Crystal  Symmetry  Case  Functional  Remark  Result
lanthanum- and gallium-doped Pca2_1 ZrO2 with the two dopants on 6.25% and 6.25% of the cation sites respectively and 3.12% of the O sites vacant for charge compensation  -  zero stress, single Zr28La2Ga2O62 SQS, homogeneous polarization switching via the tetragonal phase  HSE06 on r2SCAN+rVV10 geometries  not checked against measurements; the polar phase is strongly distorted; the tetragonal structure is distorted; the reversed state isn't stable  barrier to reach the tetragonal phase 2.7 meV per formula unit
amorphous indium gallium zinc oxide with an atomic ratio of In:Ga:Zn = 1:3:6  -  Zn atom (neighbours O at 1.93, 1.94, 2.00 and 2.01 Å; nearest metal Zn at 2.95 Å; 4.66 Å from the defect) at an O vacancy (charge +1; the missing O was bonded to 1 Ga and 3 Zn; nearest metals Zn at 1.7 Å, Zn at 2.0 Å, Zn at 2.6 Å, Ga at 2.7 Å and Ga at 3.4 Å)  HSE06 on r2SCAN geometries  a learned potential made the glass; this form is never the stable one in HSE06  net s spin on the atom (in its PAW sphere) 0.001 electrons; net p spin on the atom (in its PAW sphere) 0.001 electrons; net d spin on the atom (in its PAW sphere) 0.001 electrons
Si(100)-2×1 fully covered by H–Si–Si–NH2 dimers with the same orientation along the row  -  reaction NH2* + aniline → NHPh* + NH3, 1.18 nm² supercell  ωB97M-V//r2SCAN+rVV10  r2SCAN+rVV10 missed its lab check on barriers  activation barrier (from the adsorbed state) 1.64 eV; transition-state energy (relative to the separated reactants) 0.96 eV
reaction Sc(MeCp)3* → Sc(MeCp)2* + (MeCp)* on Al/Sc-terminated Al3Sc(111)  -  -  r2SCAN+rVV10//rev-vdW-DF2  the same calculation in rev-vdW-DF2 missed its lab check; only an estimate, as no saddle converged  activation barrier from the adsorbed reactant 0.86 eV; energy of the transition state relative to the gas-phase reactant -0.78 eV
InGaZnO4  P2/m  Sn on In's site next to a vacancy of O, with its cations ordered, on the In site with 6 O neighbours at a mean 2.19 Å and the O site with 3 In + 1 Zn neighbours at a mean 2.12 Å, net spin 1 μB at charge +2 and 0 μB at charge +1  DFT (r2SCAN)  one charge is never the lowest (negative U); the pair isn't bound at some charges; such values missed their lab check  relaxation energy (charge +2, from the geometry of charge +1) 0.91 eV; Huang Rhys factor (charge +2, from the geometry of charge +1) 45; effective phonon energy (charge +2, along the +2/+1 configuration coordinate) 16 meV; relaxation energy (charge +1, from the geometry of charge +2) 0.79 eV; Huang Rhys factor (charge +1, from the geometry of charge +2) 36; effective phonon energy (charge +1, along the +2/+1 configuration coordinate) 16 meV
α-PbO2-type TiO2 with 4 In and 4 Ta both substituting for Ti per 8 formula units  -  lowest-energy configuration found, relaxed to zero stress, space group P2/c  r2SCAN+rVV10  not checked against measurements; the α-PbO2-type cell's phonons weren't tested  mean bond length of In 2.158 Å; effective coordination number of In 5.9; mean bond length of Ta 1.972 Å; effective coordination number of Ta 5.6
P21/c Hf0.5Zr0.5O2 co-doped with 12.5% Al and 6.25% Ce on the cation sublattice, charge-compensated by vacancies on 3.12% of O sites  -  unstressed, disorder represented by a single Hf13Zr13Al4Ce2O62 quasirandom cell  r2SCAN+rVV10  -  effective coordination number of Al 5.1; mean bond length of Al 1.893 Å; effective coordination number of Hf 6.4; mean bond length of Hf 2.113 Å; effective coordination number of Zr 6.5; mean bond length of Zr 2.128 Å
an isolated pair of neutral Fe and As atoms  -  lowest electronic state found  scalar-relativistic r2SCAN  -  energy of the next electron configuration found above the lowest (0.25 Å apart) 0.47 eV; energy of the next electron configuration found above the lowest (0.3 Å apart) 0.99 eV; energy of the next electron configuration found above the lowest (0.35 Å apart) 0.47 eV; energy of the next electron configuration found above the lowest (0.45 Å apart) 0.70 eV; energy of the next electron configuration found above the lowest (0.5 Å apart) 0.19 eV; energy of the next electron configuration found above the lowest (0.8 Å apart) 0.86 eV
NiSi  Pnma  free-standing [001] NW (diameter 1.26 nm), 58 atoms per unit cell, composition Ni29Si29  DFT (r2SCAN)  this method missed its lab check on elements' work functions; partly reconstructed from the ideal cut  work function 4.59 eV
monoclinic HfO2  P21/c  W on Hf's site next to a vacancy of O, in its lowest form at each charge  hybrid DFT (HSE06)  the supercell may bias an open shell's anisotropy; not checked against measurements  transition level above the valence band top at a hydrostatic volume change of -1.5% (+1/0) 3.763 eV; transition level above the valence band top at a hydrostatic volume change of +1.5% (+1/0) 3.727 eV; transition level above the valence band top at -2% biaxial strain in the (001) plane (+1/0) 3.903 eV; transition level above the valence band top at +2% biaxial strain in the (001) plane (+1/0) 3.647 eV; transition level above the valence band top at -1% strain under uniaxial stress along [100] (+1/0) 3.776 eV; transition level above the valence band top at +1% strain under uniaxial stress along [100] (+1/0) 3.699 eV
isolated slab with 6 metal-atom layers built from bulk P42/nmc HfO2 in the (101) orientation  -  planes indexed in a 3.6 Å × 3.6 Å × 5.2 Å cell, no surface passivation, 2 substitutional Nd (Hf site, 2nd cation layer) and 1 vacant O site per 45 Å² cell  LDA on r2SCAN+rVV10 geometries  the same calculation in r2SCAN+rVV10 missed its lab check; the doped film is only metastable; includes the doped film's leaving its phase with the dopants in the middle  segregation energy from the film's middle (negative if favorable) -0.049 eV per Nd
cerium-substituted P21/c ZrO2 (6.25% of cation sites) with the dopants filling adjacent cation planes in turn, the planes stacked along the polar phase's b axis  -  Zr30Ce2O64 supercell, cell shape and volume relaxed to zero stress  r2SCAN+rVV10  -  mean static permittivity (at fixed strain) 20.7; lowest principal static permittivity (at fixed strain) 17.1; middle principal static permittivity (at fixed strain) 21.7; highest principal static permittivity (at fixed strain) 23.4
reaction H2O* + O* → 2 OH* on Si-terminated C54-TiSi2(111)  -  -  optB88-vdW//rev-vdW-DF2  the same calculation in rev-vdW-DF2 missed its lab check  activation barrier from the separately adsorbed reactants 0.05 eV
zincblende GaAs  -  substitutional Sn impurity at the As site, charge -1, atom: Ga with 3 As at 2.46 Å and 1 Sn at 2.53 Å, 2.5 Å from the defect  PBEsol ΔSCF on r2SCAN geometries  such values missed their lab check, which had only other elements; one k-point can split like atoms by about 0.3 eV  core-level Ga 2p binding-energy shift (relative to the perfect crystal) -0.61 eV
Si0.5Ge0.5(100)-(2×1) with one H per dimer atom, after adsorption of 3.3 HF per nm²  -  1.23 nm² surface cell  r2SCAN+rVV10  a rebuilt layer, which a real surface needn't reach; one random arrangement of the alloy  mean Bader charge before the modification (surface Si bonded to 1 H of the added atoms) 0.46 e; mean Bader charge after the modification (surface Si bonded to 1 H of the added atoms) 1.17 e; mean length of the intact back bonds to Ge, Si before the modification (surface Si bonded to 1 H of the added atoms) 2.383 Å; mean length of the intact back bonds to Ge, Si after the modification (surface Si bonded to 1 H of the added atoms) 2.361 Å
amorphous indium gallium zinc oxide with an atomic ratio of In:Ga:Zn = 5:1:6  -  O atom (neighbours In at 2.10 Å (which has 4 O), Zn at 2.14 Å (5 O), In at 2.16 Å (5 O), Zn at 2.24 Å (5 O)), non-defective cell, melt-quench realization 2  DFT (r2SCAN)  not checked against measurements; a learned potential made the glass  initial-state O 1s binding-energy shift (relative to its element's mean in the defect-free film) 0.28 eV